In:CdSe in the wurtzite (P6₃mc) phase at [In] = 1.1×10²¹ cm⁻³ (6.25% of the Cd sites), periodic impurities in the neutral charge state, lattice vectors from r2SCAN+rVV10 before doping / r2SCAN (remark: not checked against measurements) / average linear lattice strain if the cell were allowed to relax: 0.372 % / stress-free strain along c: 0.417 % / eigenstrain perpendicular to the c axis: 0.349 % / dopant lattice expansion coefficient β = (Δa/a)/N: 3.38 Å^3 / computed lattice-strain contribution to the doping-induced band gap change: -0.028 eV
Zn2SnO4 (P4122) doped with 1.5×10^21 cm^-3 Ge on Sn sites (12.5% substitution), neutral dopants in a periodic supercell, undoped r2SCAN lattice parameters / r2SCAN (remark: not checked against measurements) / average linear lattice strain if the cell were allowed to relax: -0.431 % / stress-free strain along c: -0.457 % / eigenstrain perpendicular to the c axis: -0.418 % / dopant lattice expansion coefficient β = (Δa/a)/N: -2.79 Å^3 / computed lattice-strain contribution to the doping-induced band gap change: 0.054 eV
CdTe (F-43m) with N on 6.25% of the Te sites (9.0×10²⁰ cm⁻³), periodic array of neutral dopants, at the undoped r2SCAN+rVV10 lattice / r2SCAN (remark: not checked against measurements) / average linear lattice strain if the cell were allowed to relax: -1.541 % / dopant lattice expansion coefficient β = (Δa/a)/N: -17.06 Å^3 / computed lattice-strain contribution to the doping-induced band gap change: 0.150 eV
2H-MoSe2:Cl (P63/mmc, [Cl] = 6.7×10²⁰ cm⁻³, 2.08% of Se sites), bulk layered crystal, periodic neutral dopants, undoped r2SCAN+rVV10 lattice, site symmetry 3m / r2SCAN+rVV10 (remark: not checked against measurements; another form is close in energy, and other methods may prefer it; rough, as the carriers share unlike valleys) / average linear lattice strain if the cell were allowed to relax: -0.106 % / stress-free strain along c: -0.164 % / eigenstrain perpendicular to the c axis: -0.076 % / dopant lattice expansion coefficient β = (Δa/a)/N: -1.57 Å^3 / computed lattice-strain contribution to the doping-induced band gap change: -0.007 eV
N-substituted Si3Ge (P-4m2, 3.12% of Ge atoms replaced, dopant density 3.8×10²⁰ cm⁻³), ordered alloy, periodic array of neutral dopants, at the undoped r2SCAN lattice, site symmetry m / r2SCAN (remark: not checked against measurements; another form is close in energy, and other methods may prefer it) / average linear lattice strain if the cell were allowed to relax: -0.252 % / stress-free strain along c: -0.232 % / eigenstrain perpendicular to the c axis: -0.261 % / dopant lattice expansion coefficient β = (Δa/a)/N: -6.68 Å^3 / computed lattice-strain contribution to the doping-induced band gap change: -0.018 eV
Si-site-doped SiGe (F-43m) with 3.7×10²⁰ Zn atoms per cm³ (1.56% of that sublattice), atomically ordered alloy, neutral dopants on a regular lattice, r2SCAN cell of the dopant-free crystal / r2SCAN (remark: not checked against measurements) / average linear lattice strain if the cell were allowed to relax: 0.020 % / dopant lattice expansion coefficient β = (Δa/a)/N: 0.55 Å^3 / computed lattice-strain contribution to the doping-induced band gap change: 0.001 eV
diamond (Fd-3m) with Ge on 1.56% of the C sites (2.8×10²¹ cm⁻³), periodic array of neutral dopants, at the undoped r2SCAN lattice / r2SCAN / average linear lattice strain if the cell were allowed to relax: 1.039 % / dopant lattice expansion coefficient β = (Δa/a)/N: 3.75 Å^3
InGaZnO4 (R3m) with Lu on 6.25% of the In sites (7.7×10²⁰ cm⁻³), crystal with Ga and Zn in separate layers, periodic array of neutral dopants, at the undoped r2SCAN lattice / r2SCAN (remark: not checked against measurements) / average linear lattice strain if the cell were allowed to relax: 0.031 % / stress-free strain along c: -0.111 % / eigenstrain perpendicular to the c axis: 0.102 % / dopant lattice expansion coefficient β = (Δa/a)/N: 0.40 Å^3 / computed lattice-strain contribution to the doping-induced band gap change: 0.000 eV
Sb-site-doped AlSb (F-43m) with 2.7×10²⁰ Te atoms per cm³ (1.56% of that sublattice), periodic impurities in the neutral charge state, lattice vectors from r2SCAN+rVV10 before doping / r2SCAN (remark: not checked against measurements) / average linear lattice strain if the cell were allowed to relax: -0.007 % / dopant lattice expansion coefficient β = (Δa/a)/N: -0.24 Å^3 / computed lattice-strain contribution to the doping-induced band gap change: 0.000 eV
InN (hexagonal, P63mc) with 6.25% Se occupancy on the N site (2.0×10²¹ cm⁻³), neutral dopants in a periodic supercell, undoped r2SCAN lattice parameters / r2SCAN (remark: not checked against measurements) / average linear lattice strain if the cell were allowed to relax: 1.515 % / stress-free strain along c: 1.942 % / eigenstrain perpendicular to the c axis: 1.302 % / dopant lattice expansion coefficient β = (Δa/a)/N: 7.56 Å^3
bromine-doped γ-InSe, R3m, with Br substituting for 3.12% of the Se atoms (5.3×10²⁰ /cm³), bulk layered crystal, periodic array of neutral dopants, site beside 3 In (in its layer's upper half, along z), at the undoped r2SCAN+rVV10 lattice, site symmetry 3m / r2SCAN+rVV10 (remark: not checked against measurements; another form is close in energy, and other methods may prefer it; rough, as the carriers share unlike valleys) / average linear lattice strain if the cell were allowed to relax: 0.121 % / stress-free strain along c: -0.085 % / eigenstrain perpendicular to the c axis: 0.225 % / dopant lattice expansion coefficient β = (Δa/a)/N: 2.29 Å^3 / computed lattice-strain contribution to the doping-induced band gap change: -0.039 eV
AlAs (F-43m) at 6.25% Be occupancy of the Al site (1.4×10²¹ Be atoms per cm³), neutral dopants in a periodic supercell, undoped r2SCAN lattice parameters / r2SCAN (remark: not checked against measurements) / average linear lattice strain if the cell were allowed to relax: -0.492 % / dopant lattice expansion coefficient β = (Δa/a)/N: -3.61 Å^3 / computed lattice-strain contribution to the doping-induced band gap change: -0.022 eV
2H-MoS2:Re (P63/mmc, [Re] = 5.8×10²⁰ cm⁻³, 3.12% of Mo sites), neutral impurities arranged periodically in the bulk layered host, at the pure host's r2SCAN+rVV10 lattice constants / r2SCAN+rVV10 (remark: not checked against measurements; rough, as the carriers share unlike valleys) / average linear lattice strain if the cell were allowed to relax: -0.040 % / stress-free strain along c: -0.152 % / eigenstrain perpendicular to the c axis: 0.016 % / dopant lattice expansion coefficient β = (Δa/a)/N: -0.69 Å^3 / computed lattice-strain contribution to the doping-induced band gap change: -0.008 eV
Fd-3m diamond containing 5.5×10²¹ cm⁻³ of substitutional Ge (3.12% of all C sites), neutral dopants in a periodic supercell, undoped r2SCAN lattice parameters / r2SCAN / average linear lattice strain if the cell were allowed to relax: 2.096 % / dopant lattice expansion coefficient β = (Δa/a)/N: 3.78 Å^3
Ta-doped α-Ga2O3 (R-3c) with 6.25% of the Ga sites substituted (2.6×10²¹ cm⁻³), neutral dopants in a periodic supercell, undoped r2SCAN lattice parameters / r2SCAN (remark: not checked against measurements) / average linear lattice strain if the cell were allowed to relax: 0.844 % / stress-free strain along c: 0.857 % / eigenstrain perpendicular to the c axis: 0.837 % / dopant lattice expansion coefficient β = (Δa/a)/N: 3.25 Å^3 / computed lattice-strain contribution to the doping-induced band gap change: -0.283 eV
In2O3 in the Ia-3 structure with 1.04% substitution of O by S (4.8×10²⁰ cm⁻³), neutral dopants in a periodic supercell, undoped r2SCAN lattice parameters / r2SCAN (remark: not checked against measurements) / average linear lattice strain if the cell were allowed to relax: 0.222 % / dopant lattice expansion coefficient β = (Δa/a)/N: 4.65 Å^3 / computed lattice-strain contribution to the doping-induced band gap change: -0.038 eV
2H-MoSe2 (P63/mmc) with Cl on 6.25% of the Se sites (2.0×10²¹ cm⁻³), bulk layered crystal, periodic array of neutral dopants, at the undoped r2SCAN+rVV10 lattice, site symmetry 3m / r2SCAN+rVV10 (remark: not checked against measurements; another form is close in energy, and other methods may prefer it; rough, as the carriers share unlike valleys) / average linear lattice strain if the cell were allowed to relax: -0.139 % / stress-free strain along c: -0.344 % / eigenstrain perpendicular to the c axis: -0.036 % / dopant lattice expansion coefficient β = (Δa/a)/N: -0.69 Å^3 / computed lattice-strain contribution to the doping-induced band gap change: -0.017 eV
GaSb (F-43m) at 6.25% Mg occupancy of the Ga site (1.1×10²¹ Mg atoms per cm³), periodic impurities in the neutral charge state, lattice vectors from r2SCAN+rVV10 before doping / r2SCAN / average linear lattice strain if the cell were allowed to relax: 0.284 % / dopant lattice expansion coefficient β = (Δa/a)/N: 2.59 Å^3
In2O3 in the Ia-3 structure with 3.12% substitution of In by Ce (9.5×10²⁰ cm⁻³), neutral dopants in a periodic supercell, site with 6 O neighbours, lattice fixed at the undoped host's r2SCAN values, site symmetry 2 / r2SCAN (remark: not checked against measurements; another form is close in energy, and other methods may prefer it) / average linear lattice strain if the cell were allowed to relax: 0.363 % / dopant lattice expansion coefficient β = (Δa/a)/N: 3.80 Å^3 / computed lattice-strain contribution to the doping-induced band gap change: -0.062 eV
Zn2SnO4 (P4122) with Ce on 12.5% of the Zn sites (3.1×10²¹ cm⁻³), periodic array of neutral dopants, site beside 4 O, at the undoped r2SCAN lattice / r2SCAN (remark: not checked against measurements) / average linear lattice strain if the cell were allowed to relax: 2.151 % / stress-free strain along c: 2.283 % / eigenstrain perpendicular to the c axis: 2.085 % / dopant lattice expansion coefficient β = (Δa/a)/N: 6.97 Å^3 / computed lattice-strain contribution to the doping-induced band gap change: -0.271 eV
InAs (F-43m) with Sb on 1.56% of the As sites (2.8×10²⁰ cm⁻³), periodic array of neutral dopants, at the undoped r2SCAN+rVV10 lattice / r2SCAN (remark: not checked against measurements) / average linear lattice strain if the cell were allowed to relax: 0.113 % / dopant lattice expansion coefficient β = (Δa/a)/N: 4.08 Å^3 / computed lattice-strain contribution to the doping-induced band gap change: -0.019 eV